r2SCAN gives Pd<sub>8</sub>Cu<sub>2</sub>In (C2/m, no. 12) a Drude plasma frequency of 4.16 eV, a √⟨v_F²⟩ of 3.94 ×10⁵ m/s, a ρλ of 13.7 ×10⁻¹⁶ Ω m², a lowest plasma frequency ω<sub>p</sub> of 3.73 eV, a largest intraband plasma frequency of 4.66 eV and a ρ × λ (best axis) of 12.1 ×10⁻¹⁶ Ω m².

r2SCAN+U predicts that Ra<sub>4</sub>AcMn<sub>3</sub>O<sub>12</sub> (R-3m, no. 166) has a Drude plasma frequency of 0.74 eV, a √⟨v_F²⟩ of 0.85 ×10⁵ m/s, a ρλ of 85.2 ×10⁻¹⁶ Ω m², a lowest plasma frequency ω<sub>p</sub> of 0.53 eV, a largest intraband plasma frequency of 0.82 eV and a ρ × λ (best axis) of 70.0 ×10⁻¹⁶ Ω m².

r2SCAN gives MnNi2Au (P4/mmm) a Drude plasma frequency of 5.92 eV, a √⟨v_F²⟩ of 4.87 ×10⁵ m/s, a ρλ of 9.93 ×10⁻¹⁶ Ω m², a lowest plasma frequency ω<sub>p</sub> of 5.91 eV, a largest intraband plasma frequency of 5.93 eV and a ρ × λ (best axis) of 9.72 ×10⁻¹⁶ Ω m².

r2SCAN+rVV10 gives RuZnSb<sub>6</sub> (C2/m, no. 12) a Drude plasma frequency of 2.37 eV, a √⟨v_F²⟩ of 3.43 ×10⁵ m/s, a ρλ of 33.4 ×10⁻¹⁶ Ω m², a lowest plasma frequency ω<sub>p</sub> of 1.91 eV, a largest intraband plasma frequency of 2.96 eV and a ρ × λ (best axis) of 23.4 ×10⁻¹⁶ Ω m².

r2SCAN predicts that L12 Pd<sub>3</sub>Cu has a Drude plasma frequency of 6.67 eV, a √⟨v_F²⟩ of 4.67 ×10⁵ m/s and a ρλ of 6.32 ×10⁻¹⁶ Ω m².

r2SCAN gives BaPt<sub>6</sub>B<sub>2</sub> (P6/mmm, no. 191) a Drude plasma frequency of 4.70 eV, a √⟨v_F²⟩ of 7.47 ×10⁵ m/s, a ρλ of 17.4 ×10⁻¹⁶ Ω m², a lowest plasma frequency ω<sub>p</sub> of 4.50 eV, a largest intraband plasma frequency of 5.08 eV and a ρ × λ (best axis) of 15.3 ×10⁻¹⁶ Ω m².

r2SCAN+rVV10 gives Ba3P3I2 (Pnma) a Drude plasma frequency of 1.23 eV, a √⟨v_F²⟩ of 3.44 ×10⁵ m/s, a ρλ of 114 ×10⁻¹⁶ Ω m², a lowest plasma frequency ω<sub>p</sub> of 0.11 eV, a largest intraband plasma frequency of 2.03 eV and a ρ × λ (best axis) of 41.2 ×10⁻¹⁶ Ω m².

r2SCAN predicts that Y<sub>2</sub>Ni<sub>3</sub>RhSi<sub>4</sub> (P-4m2, no. 115) has a Drude plasma frequency of 4.38 eV, a √⟨v_F²⟩ of 4.90 ×10⁵ m/s, a ρλ of 13.4 ×10⁻¹⁶ Ω m², a lowest plasma frequency ω<sub>p</sub> of 3.69 eV, a largest intraband plasma frequency of 4.69 eV and a ρ × λ (best axis) of 11.5 ×10⁻¹⁶ Ω m².